DFT results

AuZnGe in F$\bar{4}$3m by DFT-PBEsol => incompressibility 100 GPa
Sc$_2$RuCo in P4/mmm by DFT-PBEsol => incompressibility 144 GPa